[r2SCAN+rVV10] Mg₅Se₃ (magnesium selenide) (Cmcm): magnetic moment = 0.0 μB/atom
[r2SCAN meta-GGA] SrW₅Ge₃ (strontium tungsten germanide) (Cmcm): magnetic moment = 0.0 μB/atom
[r2SCAN meta-GGA] Li-Au-Bi compound Li₇Au₃Bi₆ (I-43d): magnetic moment = 0.0 μB/atom
[r2SCAN+rVV10] Na₃PbTe (sodium lead telluride) (R-3m): magnetic moment = 0.0 μB/atom
[r2SCAN meta-GGA] Sr₅VSb₄ (strontium vanadium antimonide) (R3): magnetic moment = 0.0 μB/atom
[r2SCAN meta-GGA] Be₄SiO₃N₂ (I-4m2): magnetic moment = 0.0 μB/atom
[r2SCAN meta-GGA] SrCoMnN2 (Cc): magnetic moment = 0.0 μB/atom
[r2SCAN+U+rVV10] GaSnF7 (P-1): magnetic moment = 0.0 μB/atom